Simulation summary

Task: estimate the r2SCAN+rVV10 result for B2BaGeO6 [R-3].
Answer: net spin moment 0.00 μ_B/atom

Task: estimate the r2SCAN result for CaNa2O4 [I-42d].
Answer: net spin moment 0.00 μ_B/atom

Task: estimate the revTPSS result for the Ti-Ru-Al compound TiRu3Al2 [P-3m1].
Answer: net spin moment 0.00 μ_B/atom

Task: estimate the r2SCAN result for the magnesium tin iodide MgSnI4 [Imma].
Answer: net spin moment 0.00 μ_B/atom

Q: What does r2SCAN give for Ba5O9Sr2 [I4/mmm]?
A: The net spin moment is 0.00 μ_B/atom.

Task: estimate the r2SCAN+rVV10 result for As2Ge2S5 [P-3m1].
Answer: net spin moment 0.00 μ_B/atom

Q: What does r2SCAN give for In17Mo2O36RuSb [P1]?
A: The net spin moment is 0.00 μ_B/atom.

Q: What does r2SCAN+rVV10 give for BaY4Ga5 [Cmcm] (remark: the magnetic order is undecided)?
A: The net spin moment is 0.07 μ_B/atom.

Q: What does r2SCAN give for C6Sb5Zr8 [P2/m]?
A: The net spin moment is 0.00 μ_B/atom.

Q: What does r2SCAN+rVV10 give for RuSTe [P213]?
A: The net spin moment is 0.00 μ_B/atom.

Q: What does r2SCAN+rVV10 give for the rubidium yttrium sulfide RbYS2 [R-3m]?
A: The net spin moment is 0.00 μ_B/atom.

Q: What does r2SCAN+rVV10 give for Al5As3S3 [I212121]?
A: The net spin moment is 0.00 μ_B/atom.

Q: What does r2SCAN+U give for Sr4Cu3ReO12 [I4/mmm]?
A: The net spin moment is 0.00 μ_B/atom.

Q: What does PBEsol give for La3Sc2Ga3O12 [Ia-3d]?
A: The net spin moment is 0.00 μ_B/atom.

Task: estimate the r2SCAN result for the palladium lead telluride Pd6PbTe [Fm-3m].
Answer: net spin moment 0.00 μ_B/atom

Q: What does r2SCAN give for AlCNZr [P3m1]?
A: The net spin moment is 0.00 μ_B/atom.

Q: What does r2SCAN give for the erbium zinc silicide Er2ZnSi3 [Fmmm] (remark: 4f moments left out)?
A: The net spin moment is 0.00 μ_B/atom.

Q: What does r2SCAN+rVV10 give for the aluminum hafnium nitride Al2Hf3N6 [R-3m]?
A: The net spin moment is 0.00 μ_B/atom.

Task: estimate the r2SCAN+rVV10 result for the indium zirconium sulfide In4ZrS8 [R3m].
Answer: net spin moment 0.00 μ_B/atom

Task: estimate the r2SCAN result for LaYCu4 [Immm].
Answer: net spin moment 0.00 μ_B/atom

Task: estimate the r2SCANh result for Al16N24SbY7 [Pm].
Answer: net spin moment 0.00 μ_B/atom

Task: estimate the r2SCAN result for the platinum tin germanide PtSnGe [Cmce].
Answer: net spin moment 0.00 μ_B/atom

Q: What does r2SCAN give for the magnesium titanium ruthenium oxide Mg15Ti16RuO48 [P1]?
A: The net spin moment is 0.00 μ_B/atom.

Q: What does r2SCAN+rVV10 give for the Na-Mg-Hf-Zr compound NaMg2Hf2Zr [P-6m2]?
A: The net spin moment is 0.00 μ_B/atom.